Computed values

DFT (r2SCAN) predicts that ZrHfN (Cmmm, #65) ([010] axis strained by +2%, remaining dimensions unchanged) has a lowest optical phonon at the zone centre (negative if imaginary) of 22.93 cm⁻¹.
PET-MAD-S 1.6 (machine-learned potential) gives AlBNSb (R3m, #160) a lowest optical phonon at the zone centre (negative if imaginary) of 50.08 cm⁻¹.
MACE-MPA-0 (machine-learned potential) predicts that Pb2Ir3Se2 (R-3m, #166) (remark: doubtful: it relaxed to a cell whose proportions differ from the given one's by over 8%) has a lowest optical phonon at the zone centre (negative if imaginary) of -51.84 cm⁻¹.
DFT (PBEsol) predicts that elpasolite LuNaCs2Cl6 has a lowest optical phonon at the zone centre (negative if imaginary) of 12.45 cm⁻¹, a mean electronic relative permittivity of 2.880, a long-wavelength refractive index (mean over directions) of 1.697 and a birefringence (extraordinary less ordinary index) of 0.000.
DFT (PBEsol) gives Mg2ZnO3 (P-3m1) (-1.6% uniaxial strain along [0001]) a lowest optical phonon at the zone centre (negative if imaginary) of 144.9 cm⁻¹, a mean electronic relative permittivity of 3.783, a long-wavelength refractive index (mean over directions) of 1.945 and a birefringence (extraordinary less ordinary index) of -0.031.
PBE+D3(BJ) gives TiPI (P3m1, #156) a lowest optical phonon at the zone centre (negative if imaginary) of 115.0 cm⁻¹.
Stillinger-Weber (force field) predicts that Zn2Cd4S3Se3 (P3m1, #156) has a lowest optical phonon at the zone centre (negative if imaginary) of 39.12 cm⁻¹.
DFT (r2SCAN) gives ordered Ge0.25Si0.75 (P3m1, #156) (same cell size and shape as SnSi3) a lowest optical phonon at the zone centre (negative if imaginary) of 74.27 cm⁻¹.
DFT (r2SCAN) gives TlAg (P4/mmm, #123) (remark: doubtful: it relaxed to a cell whose proportions differ from the given one's by over 8%) a lowest optical phonon at the zone centre (negative if imaginary) of 76.24 cm⁻¹.
PET-OMat-S (machine-learned potential) predicts that Ni2Ir2GeSi3 (Pm, #6) has a lowest optical phonon at the zone centre (negative if imaginary) of 96.49 cm⁻¹.
MACE-MPA-0 (machine-learned potential) predicts that AlGeSiO6 (P2) has a lowest optical phonon at the zone centre (negative if imaginary) of -35.80 cm⁻¹.
In the lab, unstrained AlN (P63mc) shows an electronic permittivity of 4.6. In the lab, unstrained AlN (wurtzite, P63mc) shows a refractive index of 2.15 (300 K, infrared). r2SCAN+D3(BJ) predicts that wurtzite aluminium nitride (P63mc, #186) (+1.5% equibiaxial strain in (0001), other strain components zero) has a lowest optical phonon at the zone centre (negative if imaginary) of 252.7 cm⁻¹, a mean electronic relative permittivity of 4.234, a long-wavelength refractive index (mean over directions) of 2.058 and a birefringence (extraordinary less ordinary index) of 0.041.
PET-OMat-S (machine-learned potential) predicts that GaYN2 (Pmc21, #26) has a lowest optical phonon at the zone centre (negative if imaginary) of 86.85 cm⁻¹.
DFT (PBEsol) predicts that ordered GaP0.75As0.25 (Amm2, #38) ([100] axis strained by +2.25%, remaining dimensions unchanged) has a lowest optical phonon at the zone centre (negative if imaginary) of 67.64 cm⁻¹.
MACE-MPA-0 (machine-learned potential) predicts that Ga2In3P4As (R3m, #160) has a lowest optical phonon at the zone centre (negative if imaginary) of 40.06 cm⁻¹.
PET-OMat-S (machine-learned potential) predicts that FeMnOS (R3m, #160) has a lowest optical phonon at the zone centre (negative if imaginary) of -74.00 cm⁻¹.
PET-OMat-S (machine-learned potential) predicts that CuAuI2 (R3m, #160) has a lowest optical phonon at the zone centre (negative if imaginary) of 19.42 cm⁻¹.
PBE+D3(BJ) gives ordered InSe0.25S0.75 (P1, #1) a lowest optical phonon at the zone centre (negative if imaginary) of 50.40 cm⁻¹.
DFT (PBE) predicts that MgSrS2 (R-3m, #166) ([11-20] axis strained by +2%, remaining dimensions unchanged) has a lowest optical phonon at the zone centre (negative if imaginary) of 118.3 cm⁻¹.
PET-OMat-S (machine-learned potential) gives Sc2YGaN4 (Pmmm) (on the lattice of Sc2InGaN4) a lowest optical phonon at the zone centre (negative if imaginary) of -60.98 cm⁻¹.
r2SCAN+D3(BJ)-ATM predicts that Zr3Ge3N8 (Imm2, #44) has a lowest optical phonon at the zone centre (negative if imaginary) of 103.8 cm⁻¹, a mean electronic relative permittivity of 8.244 and a long-wavelength refractive index (mean over directions) of 2.871.
Tersoff (force field) predicts that 4H-germanium (+1.2% equibiaxial strain in (0001)) has a lowest optical phonon at the zone centre (negative if imaginary) of 73.63 cm⁻¹.
DFT (PBE) gives ZnHgMgTe3 (P3m1, #156) (-4.5% equibiaxial strain in (0001), other strain components zero) a lowest optical phonon at the zone centre (negative if imaginary) of 16.94 cm⁻¹.
DFT (PBEsol) predicts that GeSi2 (I-4m2) has a lowest optical phonon at the zone centre (negative if imaginary) of 92.89 cm⁻¹.